We ran TASK on r²SCAN+rVV10 geometries on Ta-doped 2H-MoS2 (P63/mmc) with 4.17% of Mo sites substituted (7.7×10²⁰ cm⁻³) (layered bulk crystal, periodic neutral dopants, pristine r2SCAN+rVV10 cell, no SOC) (remark: not checked against measurements) and found that its Ω_cell × rms hole–dopant matrix element M_kk′ for k and k′ 0.66 Å⁻¹ apart at 0.62 eV from the band edge is 94 eV Å³.
We ran optB88-vdW//rev-vdW-DF2 on the elementary step CH2CHCH2* → CH2CHCH* + H* on the Si-terminated (111) surface of CoSi2 at a preadsorbed Si coverage of 16.1 nm⁻² (A = 1.12 nm²) (remark: the same calculation in rev-vdW-DF2 missed its lab check on clean surfaces' barriers) and found that its forward activation barrier from the adsorbed reactant is 1.49 eV and its activation energy of the reverse reaction from the separately adsorbed products is 1.39 eV.
When a Ga atom (bonded to 1 H at 1.75 Å and 3 O at 1.79 to 1.83 Å; bonded to the added H; 0.5 Å into the β-Ga2O3 from the interface) at an O vacancy with added H (charge +1; 1.0 Å into the β-Ga2O3 from the interface) in a stack of a-Al2O3/β-Ga2O3(-201) is calculated with PBEsol ΔSCF on HSE06 geometries (remark: atoms' shifts narrowly missed their lab check; one small model of the interface; the glass has partly ordered), the core-level Ga 2p binding-energy shift (relative to the mean line inside the β-Ga2O3 without the defect) is 0.61 eV, the initial-state part of the Ga 2p shift (relative to the mean line inside the β-Ga2O3 without the defect) is 0.98 eV and the final-state (screening) part of the Ga 2p shift (relative to the mean line inside the β-Ga2O3 without the defect) is -0.37 eV.
We ran DFT-r2SCAN on an In atom (bonded to 6 O; 2.86 Å from the defect) at interstitial H (charge -1; as H on metal; nearest metals Ga at 1.7 Å, Ga at 2.2 Å, In at 2.3 Å, In at 2.9 Å and Ga at 3.1 Å) in amorphous In-Ga-O with In:Ga = 1:1 (remark: such values missed their lab check, which had only other elements; a learned potential made the glass; usually not the lowest form at this charge; includes a lasting rearrangement of the glass) and found that its ¹¹⁵In NMR quadrupolar coupling parameter C_Q is 258 MHz and its η_Q is 0.79.
When a B-for-S substitution in 2H-WS2 [P63/mmc] is calculated with DFT-HSE06 (remark: not converged with the cell's size), the zero-phonon line for electron capture in charge state 0 is 1.42 eV, the lattice reorganization energy λ (e⁻ capture, initial q = 0) is 0.05 eV, the peak photon energy emitted if electron capture by the 0 charge state is radiative is 1.37 eV and the emission bandwidth at 300 K for electron capture by a center of charge 0 is 0.11 eV.
We ran optB88-vdW on rev-vdW-DF2 geometries on an ordered monolayer of the alkyne C14H26 (R-C≡CH → RCC* + ½ H2, R = dodecyl) on clean Ru(0001) single-crystal surface (2-molecule cell, 4.54 molecules/nm²) (remark: not checked against measurements) and found that its ΔE_rxn per molecule (vs uncoated surface + gas, negative if favourable) is -3.61 eV.
When interstitial H complexed with a Fe-for-Ga substitution in GaN (charge +1, spin 5/2, about C3v symmetry, nucleus: N with 1 Fe at 1.91 Å and 3 Ga at 1.95 to 1.99 Å, 1.91 Å from the atom with the most spin, mean of 3 alike) is calculated with PBEsol on HSE06 geometries, the isotropic ¹⁴N hfcc is 3.11 MHz, the nitrogen-14 anisotropic hyperfine parameter (A∥ − a)/2 is 0.76 MHz, the ¹⁴N NQCC is -0.87 MHz and the net unpaired spin inside the atomic Voronoi polyhedron is 0.238 electrons.
We ran RPBE ΔSCF on r²SCAN+rVV10 geometries on an O atom (bonded to H and C, and to Mo of the surface) of intact adsorbed EtCOOH on uncovered (110) face of molybdenum (adsorbate coverage of 0.89 per nm²) (remark: its lab check passed, but had no case like this) and found that its O 1s binding energy (referenced to the Fermi level, calibrated to one measured line) is 533.44 eV.
We ran transition-state theory on RPBE//r²SCAN+rVV10 on the reaction SiH4(g) → SiH3* + H* (dissociative adsorption) at neighbouring atoms of two dimers in one row (bare Si and bare Si) on clean Si(001)-2×1 (2.36 nm² cell) (remark: r2SCAN+rVV10 missed its lab check on barriers; a state with two lone dangling bonds may have a lower, spin-polarized form) and found that its log10 of the gas-surface reaction rate in s⁻¹ per free site at a reactant gas pressure of 1 Torr and 400 °C is -0.3, its log10 of the gas-surface reaction rate in s⁻¹ per free site at a reactant gas pressure of 1 Torr and 600 °C is 0.5, its log10 of the gas-surface reaction rate in s⁻¹ per free site at a reactant gas pressure of 1 Torr and 800 °C is 1.1 and its log10 of the gas-surface reaction rate in s⁻¹ per free site at a reactant gas pressure of 1 Torr and 1000 °C is 1.5.
When gaseous GaClI2 (name: chlorodiiodogallium) is calculated with ωB97M-V//ωB97X-D3(BJ) (remark: not checked against measurements), the adiabatic IP is 9.61 eV and the adiabatic EA is 2.10 eV.
When the reaction MoO2Cl2 → MoO2Cl* + Cl* (dissociative adsorption) on amorphous HfO2 with no terminating surface groups (simulation cell of area 1.19 nm²) is calculated with r²SCAN+rVV10 (remark: one patch of a glass that a learned potential made; charges from the smooth valence density), the total Bader charge of the atoms that came from the gas (with the products adsorbed) is -0.32 e.
We ran RPBE on rescaled PBEsol geometries on decohesion at a (0001) layer of cadmium atoms substituting for cobalt in hexagonal Co [P63/mmc] (Γ_Cd = 4.78 nm⁻² (1 per 4 primitive 2D cells), cell charge q = 0, cleaved between atomic planes spaced by 1.98 Å) (remark: not checked against measurements) and found that its change in work of separation per Cd solute atom vs. the undoped crystal, without surface relaxation is -1.07 eV, its σ_max of the rigid traction–separation curve (estimated at the PBEsol peak position) is 23.7 GPa and its relative change in peak traction with respect to the pure crystal, estimated at the PBEsol peak opening is -18.1 %.